formula & case & theory & remark & excess thermal resistivity at 300 K [m K/kW] \\
\hline
β-Si$_3$N$_4$ & Si-site Mn (Mn$_\text{Si}$), defect conc. 1E20/cm3, q = -2, 5 unpaired e⁻, directional avg., excl. free-carrier scattering & HSE06 (partly with r2SCAN force constants) + T-matrix and Boltzmann transport & the same calculation in r2SCAN missed its lab check on dopants that give free carriers; the defect's scattering is probably a little low; leaves out scattering by the defect's spin or reorientation; may not be converged in the phonon mesh; this method makes the pure crystal's conductivity far too high & 8.7 \\